First-principles data

We ran PBEsol on a (100) surface slab of BaMnN3 (ca. 8 Å thick, in the ordered crystal's own setting, outermost Mn sites occupied by Re) and found that its calculated energy gap is 0.00 eV.
We ran rev-vdW-DF2 on a two-dimensional structure of Ni2BiS (Pmma) (number of layers: 2) and found that its calculated energy gap is 0.00 eV.
When the (10-10) surface of Y4PdAg2Ga (R-3m) (7.2 Å thick film) is calculated with HISS, the calculated energy gap is 0.00 eV.
We ran HSE06 on the (10-10) surface of KNa2 (P63/mmc) (12.7 Å film) and found that its calculated energy gap is 0.00 eV.
When the (100) surface of LaPd5Al2 (I4/mmm) (10.4 Å thick film) is calculated with HSEsol, the calculated energy gap is 0.00 eV.
We ran PBEsol+DMFT on the (100) surface of LaRhSiN (P4/nmm) (4.0 Å thick film) and found that its calculated energy gap is 0.00 eV.
We ran HSE06 on the (10-10) surface of Zr3RuZn2 (P-3m1) (4.0 Å thick film) and found that its calculated energy gap is 0.00 eV.
When a two-dimensional structure of Ti2PdS6 (P-1) (1 monolayer) is calculated with HSE06+D3, the calculated energy gap is 1.03 eV.
When the (010) surface of V5Ge (Cmmm) (6.1 Å film) is calculated with HSEsol+SOC, the calculated energy gap is 0.00 eV.
We ran r2SCAN on PtHg4Cu3 (Pmmm) and found that its calculated energy gap is 0.00 eV.
We ran HISS on the (100) surface of Cu2ZnAl2 (Pmmn) (4.1 Å thick film) and found that its calculated energy gap is 0.00 eV.
When RbAgC2 (P4/mmm) is calculated with r2SCAN, the calculated energy gap is 2.78 eV.
We ran r²SCAN+rVV10 on the (11-20) surface of CuCoS2 (R-3m) (5.0 Å thick film) and found that its calculated energy gap is 0.00 eV.
We ran rMS-RPBEl on the (111) surface of Ir6Al2B (Fm-3m) (9.1 Å thick film) and found that its calculated energy gap is 0.00 eV.
When RhCo4Ga5 (P4/mmm) is calculated with HISS, the calculated energy gap is 0.00 eV.
We ran r2SCAN on the (110) surface of YScInAl (F-43m) (5.0 Å thick film) and found that its calculated energy gap is 0.00 eV.
When the (11-20) surface of SrZrPI (R3m) (6.0 Å thick film) is calculated with HSE06, the calculated energy gap is 0.00 eV.
When the (10-10) surface of Zr3CuAl3Si2 (P-62m) (5.8 Å film) is calculated with HSE06, the calculated energy gap is 0.00 eV.
When the (10-10) surface of Ca2Pd4InSn (P-3m1) (3.9 Å film) is calculated with HSE06, the calculated energy gap is 0.00 eV.
When the (100) surface of Y2Pd2Au (P4/mbm) (3.7 Å thick film) is calculated with r2SCAN, the calculated energy gap is 0.00 eV.
When Zn5Te2SSe2 (P1) is calculated with HSE06, the calculated energy gap is 2.43 eV.
When the (0001) surface of Ca2RuZn6 (P-3m1) (17.4 Å film) is calculated with LDA, the calculated energy gap is 0.00 eV.
When a (100) surface slab of HfTi2Al2 (ca. 7 Å thick, in the ordered crystal's own setting, outermost Al sites occupied by Ga) is calculated with r2SCAN, the calculated energy gap is 0.00 eV.
When the (001) surface of CsBH4 (F-43m) (3.6 Å film) is calculated with evGW0@r²SCAN (remark: doubtful), the calculated energy gap is 9.41 eV.
When AsTe (Fm-3m) is calculated with HISS, the calculated energy gap is 0.00 eV.
We ran HISS on IrZn2Ge (P6_3/mmc) and found that its calculated energy gap is 0.00 eV.
When FrNa2AsS4 (I-42m) is calculated with SCAN+rVV10, the calculated energy gap is 2.43 eV.
When AgC2S2O6F6 (P-1) is calculated with HSE03, the calculated energy gap is 0.00 eV.
When the (100) surface of SrPd4Si4 (I4/m) (8.3 Å thick film) is calculated with r2SCAN, the calculated energy gap is 0.00 eV.
We ran HISS+SOC on the (10-10) surface of Ca3PtAl3Sn2 (P-62m) (18.8 Å thick film) and found that its calculated energy gap is 0.00 eV.
We ran PBEsol+DMFT on the (100) surface of Fe2Zr2CSi2 (C2/m) (7.9 Å thick film) and found that its calculated energy gap is 0.00 eV.
We ran GAM on the (0001) surface of Mg4Pt3 (R-3m) (14.1 Å thick film) and found that its calculated energy gap is 0.00 eV.